Simulation summary

According to DFT-LDA, Mg2HfZrO6 (P4/mmm, No. 123) (remark: doubtful) has a hole mass (harmonic mean over directions) of 1.606 m_e.
According to DFT (PBEsol), BaSrTi2O6 (P4mm) (remark: doubtful) has a hole mass (harmonic mean over directions) of 1.181 m_e.
According to PBE+D3, Zn2SSe (P3m1, No. 156) (-1.5% biaxial strain in the (0001) plane) has a hole mass (harmonic mean over directions) of 0.322 m_e.
At the DFT (PBE) level, HfZr2SiO8 (I-4) (+3% shear strain between [001] and [100]) shows a hole mass (harmonic mean over directions) of 2.343 m_e, an energy relative to the unstrained cell of -0.229 meV/atom and a shear stress of -0.146 GPa.
At the DFT (PBE) level, Na2PtO2 (Immm, No. 71) (-2.4% biaxial strain in the (001) plane) shows a hole mass (harmonic mean over directions) of 2.267 m_e, an energy relative to the unstrained cell of 8.847 meV/atom and a mean in-plane stress, positive in tension of -4.056 GPa.
According to DFT (PBE), α-cristobalite-like carbon dioxide has a hole mass (harmonic mean over directions) of 1.465 m_e.
According to DFT (PBEsol), Ba2TiSnO6 (P4/mmm) (+3% uniaxial strain along [110]) has a hole mass (harmonic mean over directions) of 1.107 m_e, an energy relative to the unstrained cell of 8.945 meV/atom and a uniaxial stress, positive in tension of 7.341 GPa.
At the DFT-LDA level, AsSbSe2Te (R3m, No. 160) (remark: doubtful: the gap is so narrow that the bands may be inverted) shows a hole mass (harmonic mean over directions) of 0.095 m_e.